Computed values

Q: What does HSE06 ΔSCF on r2SCAN+rVV10 geometries give for a surface Ga atom (bonded to 3 As, and to F of the adsorbate; 2.7 Å below the adsorbate-free surface's top heavy atom) beside reacted NF3 (split into F2N (on As) and F (on Ga and In)) on pristine In0.5Ga0.5As(110) (adsorption density 0.69 nm⁻²) (remark: its lab check passed, but had no case like this; the alloy is an ordered stand-in; its calibration, in a metal, may not carry over; other products may be lower)?
A: The core-level Ga 2p3/2 binding energy (from the vacuum level of the adsorbate-free surface, calibrated to one measured line) is 1122.13 eV.

Task: estimate the r2SCAN result for an O atom (bonded to 1 Ga and 3 Zn; 3.89 Å from the defect) at an O vacancy (charge +2; the missing O was bonded to 1 Ga and 3 Zn; nearest metals Zn at 2.5 Å, Zn at 2.7 Å, Zn at 2.8 Å, Zn at 2.9 Å and Ga at 3.0 Å) in amorphous gallium zinc oxide with an atomic Ga:Zn ratio of 1:2 (remark: not checked against measurements; a learned potential made the glass; includes a lasting rearrangement of the glass; without the cell's charged background, about 0.2 eV higher per unit of positive charge; with the core hole its sign may differ).
Answer: initial-state O 1s binding-energy shift (relative to its element's mean in the defect-free film) 0.15 eV and initial-state O 1s binding-energy shift (relative to the same atom without the defect) -0.13 eV

Task: estimate the LDA on r2SCAN+rVV10 geometries result for a free-standing (010) film of 6 cation layers cut from polar orthorhombic (Pca21) Hf0.5Zr0.5O2 (polar axis c, Hf and Zr in alternate planes, 2×1 cell, bare, doped with 2 N for O and 1 O vacancy per 53 Å² cell, dopants in the second cation layer) (remark: the same calculation in r2SCAN+rVV10 missed its lab check; the doped film is only metastable with the dopants in the middle; includes a rearrangement of a face with the dopants in the middle).
Answer: segregation energy from the film's middle (negative if favorable) -0.122 eV per N

Task: estimate the r2SCAN on r2SCAN+rVV10 geometries result for a surface O atom (bonded to 2 Zr, and to Al of the adsorbate; 0.1 Å below the adsorbate-free surface's top heavy atom) beside the adsorbed product of the step O-H* + AlEt3 → O-AlEt2* + C2H6 on surface-hydroxylated m-ZrO2(001) (7.5 OH_br/nm²) (adsorption density 0.93 nm⁻²) (remark: the product may have lower forms).
Answer: Bader charge of O (ground state) -1.43 e and Bader charge of O (with the core hole, counting its charge) -0.86 e

Q: What does harmonic transition-state theory on RPBE//rev-vdW-DF2 give for SiHCl3* → SiHCl2* + Cl* on Si-precovered Co/Si-terminated CoSi(100) (13.7 Si/nm²) (1.17 nm² of surface per periodic cell) (remark: the saddle is mainly another motion than the bond's breaking)?
A: The log10 of the backward rate constant in s⁻¹ (300 °C, per site at unit coverages) is -7.0 and the log10 of the reaction probability per collision from the gas (300 °C) is -14.3.

Task: estimate the r2SCAN result for the complex formed by substitutional Ti on the Hf site and an interstitial N atom in monoclinic HfO2 (spin-polarized, total moment 1 μB at charge state 0 and 0 μB at charge state -1) (remark: one charge is never the lowest (negative U); such values missed their lab check).
Answer: emission width at 0 K (electron capture at charge 0) 0.55 eV

Q: What does PBEsol give for GaSb (F-43m) (under a constant hydrostatic pressure of 8 GPa, in tension along [111], other stresses relaxed, stress and strain counted from the hydrostatic state)?
A: The true tensile stress (at 1% tensile strain) is 1.15 GPa, the true tensile stress (at 2.5% tensile strain) is 2.89 GPa, the true tensile stress (at 5% tensile strain) is 5.71 GPa, the true tensile stress (at 7.5% tensile strain) is 8.40 GPa, the true tensile stress (at 10% tensile strain) is 10.9 GPa and the true tensile stress (at 12.5% tensile strain) is 12.9 GPa.

Q: What does r2SCAN+rVV10 give for the band of the Ir-C stretch of CH2 bonded to C and Ir (one mode per cell) at the reacting site before the step ZnEt* → Zn* + Et* (earlier: ZnEt2 dissociates at its bond to Et) on bare Ir(111) (1.0 nm² cell) (remark: noisy force constants)?
A: The Cartesian force constant between the bond's two atoms (along the bond) is 6.4 eV/Å².

Q: What does LAK on r2SCAN geometries give for a Ga atom (bonded to 4 O; to 5 O without the defect; 2.51 Å from the defect) at an O vacancy (charge 0; the missing O was bonded to 3 Ga; nearest metals Ga at 1.4 Å, Ga at 1.7 Å, Ga at 2.5 Å, Ga at 3.3 Å and Ga at 3.4 Å) in glassy Ga2O3 (remark: such values missed their lab check; a learned potential made the glass)?
A: The quadrupole coupling C_Q of ⁷¹Ga is 14.5 MHz.

Task: estimate the PBEsol on r2SCAN geometries result for an interstitial Ca atom in tungsten nitride WN (Pm-3m) (remark: not checked against measurements).
Answer: solution energy (against bulk Ca) 0.36 eV

Q: What does harmonic transition-state theory on optB88-vdW//rev-vdW-DF2 give for Al(CH2CHCH2)Cl2* → Al(CH2CHCH2)Cl* + Cl* on the Al-terminated Ni2Al3(10-11) surface (remark: the same calculation in rev-vdW-DF2 missed its lab check on barriers)?
A: The log10 of the forward rate constant in s⁻¹ (200 °C) is 12.0, the log10 of the forward rate constant in s⁻¹ (300 °C) is 12.1, the log10 of the forward rate constant in s⁻¹ (400 °C) is 12.2, the log10 of the backward rate constant in s⁻¹ (300 °C, per site at unit coverages) is 8.8 and the log10 of the reaction probability per collision from the gas (300 °C) is 0.0.

Q: What does r2SCAN give for F on an interstitial site of the Al-terminated θ-CuAl2(001) / Ta-terminated WC-type TaN(0001) coincidence interface (most stable site, solute coverage 1 atom per 1.08 nm², 3:15 coincidence cell, 15° rotation, TaN strained 0.1% and -3.7%) (remark: an idealized interface, with no sites tried inside the TaN)?
A: The shortest F-Al distance from the solute is 1.92 Å and the Voronoi volume of the F solute is 14.3 Å³.

Q: What does harmonic transition-state theory on optB88-vdW//rev-vdW-DF2 give for the reaction Ru(CH2CHCHCH2)(PhEt)* → Ru(CH2CHCHCH)(PhEt)* + H* on Ru(0001) precovered with 5.0 O per nm² (1.59 nm² cell, PhEt: ethylbenzene) (remark: the same calculation in rev-vdW-DF2 missed its lab check on clean surfaces' barriers; may be too fast, as any rise to the separated fragments isn't counted)?
A: The log10 of the reaction probability per collision from the gas (300 °C, if the layer doesn't block it) is 0.0.

Q: What does PW6B95-D3(BJ)//ωB97X-D3(BJ) give for the bimolecular gas-phase exchange Hf(C2H5)F3 + Zn(C2H5)2 → Hf(C2H5)2F2 + Zn(C2H5)F (remark: not checked against measurements)?
A: The reaction enthalpy at 298 K is 109.3 kJ/mol.

Task: estimate the PBEsol result for a monoclinic (P21/c) ZrO2 supercell with 6.25 Al atoms per 100 cation sites and 1.56 compensating vacancies per 100 O sites, with the dopants filling consecutive cation planes stacked along [001] of the polar phase (relaxed lattice, Zr30Al2O63 simulation cell) (remark: not checked against measurements).
Answer: shortest edge of the pseudocubic cell 5.117 Å, middle edge of the pseudocubic cell 5.180 Å and longest edge of the pseudocubic cell 5.296 Å

Task: estimate the rev-vdW-DF2 result for the sublimation In2(tBu)4(C2H6NO)2(s) → In2(tBu)4(C2H6NO)2(g) (C2H6NO has SMILES CN(C)[O-]) (molecular crystal, space group P-1, 2 formula units per primitive cell, hypothetical packing copied from the Ga analogue) (remark: this method missed its lab check on differences between like compounds; the real compound may be bridged, and far less volatile; this functional's sublimation energies depend on the pseudopotentials).
Answer: static sublimation energy (no vibrations) 142.9 kJ/mol, sublimation enthalpy at 298 K (estimated as the static energy minus 2RT) 137.9 kJ/mol, energy to separate the crystal into unrelaxed molecules 146.0 kJ/mol and energy change of a free molecule on relaxing from its shape in the crystal -3.1 kJ/mol

Q: What does r2SCAN on HSE06 geometries give for a Ga-on-P antisite defect in zinc-blende GaP (F-43m) (charge 0, spin 1, about C3v symmetry, nucleus: P with 4 Ga at 2.36 Å, 7.72 Å from the atom with the most spin, mean of 6 alike) (remark: the ground state is unsure)?
A: The net spin on the atom (in its Voronoi cell) is 0.019 electrons.

Q: What does r2SCAN+rVV10 give for the reaction O-H* + SiH3(NiPr2) → O-SiH3* + HNiPr2 (first ligand exchange) on GaAs(110) surface with every top-layer Ga capped by one OH and every top-layer As capped by one H (cell cross-section 1.35 nm² parallel to the surface) (remark: this method missed its lab check on barriers)?
A: The activation barrier (from the adsorbed state) is 0.70 eV, the transition-state energy (relative to the separated reactants) is 0.04 eV, the reverse barrier (from the adsorbed products) is 1.34 eV and the overall barrier (largest rise from any state to a later one, desorption included) is 0.70 eV.

Task: estimate the harmonic transition-state theory on rev-vdW-DF2 result for Co(CO)3(NO)* → Co(CO)3* + NO* on CoSi2(111) with Si termination and a CH3 precoverage of 5.4 per nm² (1.12 nm² of surface per periodic cell) (remark: this method missed its lab check on clean surfaces' barriers; the surface itself rearranges; any barrier to entering the layer is left out; may be too fast, as any rise to the separated fragments isn't counted).
Answer: log10 of the reaction probability per collision from the gas (300 °C, if the layer doesn't block it) -0.7

Q: What does r2SCAN ΔSCF on r2SCAN+rVV10 geometries give for a Cl atom (bonded to 2 Zn of the surface) of reacted Cl2 (split into Cl (on Zn) and Cl (on O and Zn)) on hydroxylated (0001) slab of wurtzite ZnO (bridging OH: 5.6 nm⁻²) (adsorption density 0.92 nm⁻²) (remark: not checked against measurements; the slab has an unscreened polarization field; other products may be lower)?
A: The core-level Cl 2p3/2 binding-energy shift (relative to Cl bonded to Cl in gaseous Cl2) is -6.47 eV, the initial-state part of the Cl 2p3/2 shift (relative to Cl bonded to Cl in gaseous Cl2) is -4.15 eV and the final-state (screening) part of the Cl 2p3/2 shift (relative to Cl bonded to Cl in gaseous Cl2) is -2.32 eV.

Q: What does rev-vdW-DF2 give for the band of the torsion of OH bonded to Hf (one mode per cell) at the reacting site before the step O-H* + O-Hf(OH)3* → (O)2Hf(OH)2* + H2O (earlier: HfCl4 binds at O-H and loses Cl as HCl, then H2O replaces the grafted group's Cl with OH, releasing HCl (three times)) on surface-hydroxylated α-Al2O3(0001) with bridge-bonded OH at an areal density of 15.3 nm⁻² (cell covering 1.4 square nanometres) (remark: not checked against measurements; less sure, as it couples to atoms that were held)?
A: The infrared intensity (per cell, field normal to the surface) is 27 km/mol.

Task: estimate the r2SCAN result for an interstitial P atom in ordered AlSb0.125As0.875 (F-43m) (chemically ordered alloy) (remark: a lower state may be missing).
Answer: unpaired electrons (charge +1) 0.0, unpaired electrons (charge 0) 1 and unpaired electrons (charge -1) 0.0

Task: estimate the G0W0@ωB97X-D3(BJ)//ωB97X-D3(BJ) result for gaseous InS (name: indium monosulfide) (remark: not checked against measurements).
Answer: binding energy of occupied level 1 (counted from the highest, with levels of like energy grouped) 8.8 eV, binding energy of occupied level 2 (counted from the highest, with levels of like energy grouped) 9.1 eV, binding energy of occupied level 3 (counted from the highest, with levels of like energy grouped) 9.3 eV, binding energy of occupied level 4 (counted from the highest, with levels of like energy grouped) 11.7 eV, binding energy of occupied level 5 (counted from the highest, with levels of like energy grouped) 12.8 eV and binding energy of occupied level 6 (counted from the highest, with levels of like energy grouped) 19.3 eV

Task: estimate the r2SCAN result for an O atom (bonded to 1 In and 2 Ga; 3.88 Å from the defect) at interstitial H (charge -1; as a hydroxyl; nearest metals In at 2.5 Å, In at 2.5 Å, In at 2.5 Å, Ga at 2.9 Å and Ga at 3.1 Å) in amorphous indium gallium oxide with an atomic In:Ga ratio of 1:2 (remark: such values missed their lab check; a learned potential made the glass; metals trap two of the electrons, and in HSE06 such forms are almost never as stable as charge +1; includes a lasting rearrangement of the glass).
Answer: quadrupole coupling C_Q of ¹⁷O 3.69 MHz and field-gradient asymmetry η 0.14